adsorbate-free β-Ga2O3(010), reaction GaCl3* + CO(g) → GaCl3(CO)* at a top Ga atom (originally bonded to 3 O), simulation cell with a 1.37 nm² cross-section parallel to the surface / rev-vdW-DF2//r²SCAN+rVV10 (remark: not checked against measurements; a state may be metastable; the surface is metastable, as it has a lower form) / ligand uptake energy (negative = exothermic) 0.18 eV
gas-phase reaction between Si(CH3)4 and CF3 yielding Si(CH2)(CH3)3 and CHF3 by abstraction / PBE0-D3(BJ)//ωB97X-D3(BJ) (remark: the same calculation in ωB97M-V missed its lab check on activation energies) / ΔH‡(298 K) relative to separated reactants on the doublet surface 24.3 kJ mol⁻¹